Calculated properties

compound  measured  theory  result
Fm-3m BaO(100) on P4/nmm Bi2OS2(001)  -  r2SCAN+rVV10 with HSE06 band edges  valence band step from Bi2OS2 to BaO -0.347 eV; conduction band step from Bi2OS2 to BaO 1.94 eV
Immm K2PtS2(001) on Fd-3m C(100)  -  r2SCAN+rVV10 with HSE06 band edges  valence band step from C to K2PtS2 1.40 eV; conduction band step from C to K2PtS2 -1.50 eV
Fd-3m C(110) on Cmc21 Zn2PN3(100)  -  r2SCAN+rVV10 with HSE06 band edges  valence band step from Zn2PN3 to C -0.369 eV; conduction band step from Zn2PN3 to C 0.724 eV
Pnma Mg2SiO4(100) on C2/m Ga2O3(100)  -  r2SCAN+rVV10 with HSE06 band edges  valence band step from Ga2O3 to Mg2SiO4 0.194 eV; conduction band step from Ga2O3 to Mg2SiO4 2.81 eV
Imma Zn2SnO4 (100) [spinel (110)]/Imma SiB3 (010) heterointerface  -  r2SCAN+rVV10 with HSE06 band edges  valence band step from SiB3 to Zn2SnO4 -1.89 eV; conduction band step from SiB3 to Zn2SnO4 -1.26 eV
F-43m ZnSe (100)/P2_1/c ZnAs2 (100) heterointerface  -  r2SCAN+rVV10 with HSE06 band edges  valence band step from ZnAs2 to ZnSe -0.502 eV; conduction band step from ZnAs2 to ZnSe 0.959 eV
R-3 ScCl3 (0001)/Fm-3m CaTe (100) heterointerface  -  r2SCAN+rVV10 with HSE06 band edges  valence band step from CaTe to ScCl3 -4.23 eV; conduction band step from CaTe to ScCl3 -1.10 eV
I4_1/amd ScVO4 (100)/P-3m1 Pd3P2S8 (0001) heterointerface  -  r2SCAN+rVV10 with HSE06 band edges  valence band step from Pd3P2S8 to ScVO4 -1.14 eV; conduction band step from Pd3P2S8 to ScVO4 0.473 eV
P4_2/mnm MgF2 (110)/P4_2/nmc ZrO2 (100) heterointerface  -  r2SCAN+rVV10 with HSE06 band edges  valence band step from ZrO2 to MgF2 -2.74 eV; conduction band step from ZrO2 to MgF2 1.20 eV
F-43m GaAs (110)/Fd-3m ZnAl2S4 (110) heterointerface  -  r2SCAN+rVV10 with HSE06 band edges  valence band step from ZnAl2S4 to GaAs 1.82 eV; conduction band step from ZnAl2S4 to GaAs -0.289 eV
Fm-3m NaCl(100) on I4/mcm SrS2(112), fit 3  -  r2SCAN+rVV10 with HSE06 band edges  valence band step from SrS2 to NaCl -3.60 eV; conduction band step from SrS2 to NaCl 0.707 eV
Fm-3m Ba2MgWO6 (100)/F-43m SiGe (110) heterointerface, fit 2  -  r2SCAN+rVV10 with HSE06 band edges  valence band step from SiGe to Ba2MgWO6 -4.00 eV; conduction band step from SiGe to Ba2MgWO6 -0.716 eV
Pm-3m BaSnO3 (100)/P-4m2 InGaAs2 (001) [zincblende (100)] heterointerface  -  r2SCAN+rVV10 with HSE06 band edges  valence band step from InGaAs2 to BaSnO3 -1.85 eV; conduction band step from InGaAs2 to BaSnO3 0.178 eV
Fm-3m NaF (100)/R-3m AgInO2 (01-12) heterointerface  -  r2SCAN+rVV10 with HSE06 band edges  valence band step from AgInO2 to NaF -3.71 eV; conduction band step from AgInO2 to NaF 3.51 eV
P63/mmc BN(0001) on I-42d CuAlS2(101)  -  r2SCAN+rVV10 with HSE06 band edges  valence band step from CuAlS2 to BN -0.310 eV; conduction band step from CuAlS2 to BN 2.07 eV
Fm-3m SrF2 (111)/P6_3/mmc YSF (0001) heterointerface  -  r2SCAN+rVV10 with HSE06 band edges  valence band step from YSF to SrF2 -3.31 eV; conduction band step from YSF to SrF2 2.22 eV
Fm-3m BaS (100)/Fm-3m SrSe (100) heterointerface  -  r2SCAN+rVV10 with HSE06 band edges  valence band step from SrSe to BaS -0.467 eV; conduction band step from SrSe to BaS -0.341 eV
P4_2/mnm SnO2 (110)/Pmn2_1 AgCd2GaS4 (100) heterointerface  -  r2SCAN+rVV10 with HSE06 band edges  valence band step from AgCd2GaS4 to SnO2 -2.06 eV; conduction band step from AgCd2GaS4 to SnO2 -1.43 eV
I4/mmm SnF4(001) on I41/amd YPO4(110)  -  r2SCAN+rVV10 with HSE06 band edges  valence band step from YPO4 to SnF4 -1.76 eV; conduction band step from YPO4 to SnF4 -4.09 eV
F-43m ZnSe(110) on Pnma YScO3(001)  -  r2SCAN+rVV10 with HSE06 band edges  valence band step from YScO3 to ZnSe 1.44 eV; conduction band step from YScO3 to ZnSe -2.52 eV
Pa-3 FeS2 (100)/Pnnm FeP2 (101) heterointerface  -  r2SCAN+rVV10 with HSE06 band edges  valence band step from FeP2 to FeS2 -0.991 eV; conduction band step from FeP2 to FeS2 -0.367 eV
Fm-3m Rb2O (110)/I4/mmm Sr4As2O (001) heterointerface, fit 3  -  r2SCAN+rVV10 with HSE06 band edges  valence band step from Sr4As2O to Rb2O -1.17 eV; conduction band step from Sr4As2O to Rb2O -0.171 eV
Fm-3m NaF (100)/Pnnm CaCl2 (100) heterointerface  -  r2SCAN+rVV10 with HSE06 band edges  valence band step from CaCl2 to NaF -1.94 eV; conduction band step from CaCl2 to NaF -0.147 eV
Fm-3m CsH(100) on Pcca BiGaO3(100)  -  r2SCAN+rVV10 with HSE06 band edges  valence band step from BiGaO3 to CsH 1.32 eV; conduction band step from BiGaO3 to CsH 1.60 eV
P41212 SiO2(101) on Fd-3m Si(111)  the interface of SiO2 with Si: valence band offset 4.6 eV (Si's edge is the higher, 298 K, internal photoemission), conduction band offset 3.2 eV (SiO2's edge is the higher, polycrystal, n-type polysilicon to thermal gate oxide, internal photoemission threshold)  r2SCAN+rVV10 with HSE06 band edges  valence band step from Si to SiO2 -3.91 eV; conduction band step from Si to SiO2 2.53 eV
Fm-3m SrO(100) on Fm-3m MgO(100)  -  r2SCAN+rVV10 with HSE06 band edges  valence band step from MgO to SrO 0.454 eV; conduction band step from MgO to SrO -1.46 eV
P6_3/mmc MoTe2 (0001)/P-3m1 Ge2As2Te5 (0001) heterointerface  -  r2SCAN+rVV10 with HSE06 band edges  valence band step from Ge2As2Te5 to MoTe2 -0.436 eV; conduction band step from Ge2As2Te5 to MoTe2 0.321 eV
Pa-3 MgSe2 (110)/P6_3/mmc MoTe2 (0001) heterointerface  -  r2SCAN+rVV10 with HSE06 band edges  valence band step from MoTe2 to MgSe2 -0.714 eV; conduction band step from MoTe2 to MgSe2 0.743 eV
Fm-3m LiF (100)/P4_2/nmc HfO2 (001) heterointerface  -  r2SCAN+rVV10 with HSE06 band edges  valence band step from HfO2 to LiF -2.08 eV; conduction band step from HfO2 to LiF 3.47 eV
P4/nmm WO3 (001)/Fd-3m Y2Ti2O7 (100) heterointerface  -  r2SCAN+rVV10 with HSE06 band edges  valence band step from Y2Ti2O7 to WO3 -1.19 eV; conduction band step from Y2Ti2O7 to WO3 -4.02 eV
Imma Zn2SnO4 (101) [spinel (111)]/F-43m SiC (111)B heterointerface, fit 3  -  r2SCAN+rVV10 with HSE06 band edges  valence band step from SiC to Zn2SnO4 -2.26 eV; conduction band step from SiC to Zn2SnO4 -1.67 eV
F-43m InP (100)/Cmcm SnSe (010) heterointerface  -  r2SCAN+rVV10 with HSE06 band edges  valence band step from SnSe to InP -0.514 eV; conduction band step from SnSe to InP 0.379 eV